Computed values

## OH-terminated α-cristobalite SiO<sub>2</sub>(101) bearing 4.9 single Si–OH groups per square nanometer, O atom (bonded to C and Hf; one of 4 alike) of intact adsorbed Hf(OiPr)4, adsorbate coverage of 0.61 per nm²
HSE06 ΔSCF on r²SCAN+rVV10 geometries results
remark: its lab check passed, but had no case like this; at best metastable, as a reacted form is lower
binding energy E<sub>b</sub> of the oxygen 1s level with respect to the vacuum level of the surface without adsorbates (calibrated to one measured line): 536.17 eV
O 1s core-level shift with respect to the substrate line: -1.78 eV